vdW-DF3-opt2 run on orthorhombic Hg2Cd2SeTe3 (Pmm2, orthorhombic), Br_{Te} defect (site 1 of 2), 1/12 substitution (remark: doubtful: it includes the strain energy of another functional's geometry) finished: energy of substitution = -0.46 eV
HSE06 hybrid DFT run on rhombohedral Cu3K2RbAs2 (R-3m, rhombohedral), Sn_{As} defect, 1/8 substitution (remark: doubtful: it includes the strain energy of another functional's geometry) finished: energy of substitution = 2.32 eV
PET-OMat-S (machine-learned potential) run on rhombohedral PdCoFe6 (R-3m, rhombohedral), Mn_{Fe} defect (next to 1 Co, 10 Fe and 3 Pd), 1/24 substitution finished: energy of substitution = 0.09 eV
GGA-PBEsol run on monoclinic Hg3Cd5Se4Te4 (Pm, monoclinic), P_{Te} defect (site 1 of 4), 1/8 substitution finished: energy of substitution = 1.41 eV
r2SCAN meta-GGA run on Fr4AuBr3 (Cmmm), Cu substituting for Au, 1 in 4 finished: energy of substitution = 1.80 eV
GGA-PBEsol run on B1 YN, Pd_{Y} defect, 1/16 substitution finished: energy of substitution = 6.04 eV
r2SCAN meta-GGA run on tetragonal Al2AgLiS4 (I-4, tetragonal), Sb_{S} defect, 1/16 substitution finished: energy of substitution = 3.40 eV
r2SCAN meta-GGA run on tetragonal MgLi2GeTe4 (I-4, tetragonal), Sb_{Te} defect, 1/16 substitution finished: energy of substitution = 1.74 eV
HSE06 hybrid DFT run on tetragonal Sn4In2PdSr2 (I4/mmm, tetragonal), Ba_{Sr} defect, 1/8 substitution finished: energy of substitution = -0.27 eV
PET-OMat-S (machine-learned potential) run on monoclinic Ge7Si (Pm, monoclinic), Al_{Ge} defect (site 7 of 7), 1/28 substitution finished: energy of substitution = 0.28 eV
PET-OMat-S (machine-learned potential) run on monoclinic Au4Ta (C2/m, monoclinic), vanadium substituting for Ta, 1/6 substitution finished: energy of substitution = -0.31 eV
r2SCAN+rVV10 run on rhombohedral SnSb2Te4 (R-3m, rhombohedral), Ir_{Sb} defect, 1/8 substitution finished: energy of substitution = 0.53 eV
SG4 run on cubic InWBa2O6 (Fm-3m, cubic), Ca_{Ba} defect, 1/8 substitution (remark: doubtful: it includes the strain energy of another functional's geometry) finished: energy of substitution = 0.93 eV
r2SCAN+rVV10 run on SrSn5Te6 (C2/m), Ga substituting for Sn (site 3 of 3), 1 in 15 (remark: doubtful) finished: energy of substitution = 0.38 eV
r2SCAN+rVV10 run on monoclinic ZrSe3 (P21/m, monoclinic), Ni_{Se} defect (site 2 of 3), 1/24 substitution (remark: doubtful: a label or description may not fit the structure that was computed) finished: energy of substitution = 1.15 eV
GGA-PBEsol run on Ta2Co (I4/mcm), Cd substituting for Co, 1 in 8 finished: energy of substitution = 2.92 eV
DFT-LDA run on hexagonal Rh6B2Sn3Bi2 (P-62m, hexagonal), Fe_{Rh} defect, 1/12 substitution (remark: doubtful: it includes the strain energy of another functional's geometry) finished: energy of substitution = 0.95 eV
GGA-PBEsol run on rhombohedral SnAu5 (R32, rhombohedral), In_{Au} defect (next to 10 Au and 2 Sn), 1/20 substitution (remark: doubtful) finished: energy of substitution = -0.39 eV
r2SCAN+rVV10 run on D0c AlPt3, Cu_{Al} defect, 1/8 substitution finished: energy of substitution = 2.79 eV
optB88-vdW run on monoclinic TiZrSi2O8 (Cm, monoclinic), Ta_{Ti} defect, 1/4 substitution (remark: doubtful: it includes the strain energy of another functional's geometry) finished: energy of substitution = 1.54 eV
SevenNet-l3i5 (machine-learned potential) run on trigonal InPd2S3 (P-3m1, trigonal), Pb_{In} defect, 1/6 substitution finished: energy of substitution = -0.14 eV
HSE06 hybrid DFT run on hexagonal Sc5Si3 (P63/mcm, hexagonal), Lu_{Sc} defect (15-fold site), 1/30 substitution finished: energy of substitution = 0.14 eV
GGA-PBEsol run on monoclinic Al3InB4As8 (Cm, monoclinic), S_{As} defect (site 6 of 8), 1/24 substitution (remark: doubtful: it relaxed to a cell whose proportions differ from the given one's by over 8%) finished: energy of substitution = 0.77 eV
r2SCAN meta-GGA run on hexagonal NaSe (P63/mmc, hexagonal), Sb_{Se} defect, 1/16 substitution finished: energy of substitution = 1.76 eV
GGA-PBEsol run on hexagonal SnCu3 (P63/mmc, hexagonal), Mo_{Sn} defect, 1/6 substitution finished: energy of substitution = 2.17 eV
MACE-MPA-0 (machine-learned potential) run on Sn4S6SeTe (Cm), In substituting for Sn (next to 5 S and 1 Te), 1 in 8 finished: energy of substitution = -0.03 eV
HSE06+D3(BJ) run on orthorhombic NbTe5 (Cmcm, orthorhombic), Hf_{Nb} defect, 1/6 substitution finished: energy of substitution = -1.56 eV
MACE-MPA-0 (machine-learned potential) run on cubic Al16Rh7Ti6 (Fm-3m, cubic), Pt_{Rh} defect (site 1 of 2), 1/7 substitution finished: energy of substitution = -0.52 eV
BEEF-vdW run on rhombohedral Al6Zn2Ag3 (R-3m, rhombohedral), Ga_{Al} defect (next to 9 Al and 3 Zn), 1/24 substitution (remark: doubtful: it includes the strain energy of another functional's geometry) finished: energy of substitution = 0.13 eV
PET-OMat-S (machine-learned potential) run on Ge2SbTe4 (P-1), Cl substituting for Te (5-fold site), 1 in 20 finished: energy of substitution = -1.40 eV
r2SCAN meta-GGA run on cubic Mn7YO12 (Im-3, cubic), Pt_{Mn} defect (4-fold site), 1/14 substitution (remark: not the ground state; doubtful: it includes the strain energy of another functional's geometry) finished: energy of substitution = 3.45 eV
r2SCAN+D3(BJ)-ATM run on orthorhombic Al3Ga2N5 (Imm2, orthorhombic), Si_{Ga} defect, 1/10 substitution (remark: doubtful: it includes the strain energy of another functional's geometry) finished: energy of substitution = 0.58 eV